trigonal Ga$_2$Al$_2$P$_3$As (P3m1) was studied in GGA-PBEsol, where its formation energy equals -0.45 eV/atom.

Within HSE06, cubic HfPdCu$_4$ (F$\bar{4}$3m) is found to have a formation energy of -0.33 eV/atom.

cubic YZrZn$_2$ (Fm$\bar{3}$m) was studied in HSE06, where its formation energy equals -0.26 eV/atom.

trigonal CaSn$_2$Se$_3$ (P$\bar{3}$m1) was studied in HSE06, where its formation energy equals -0.96 eV/atom.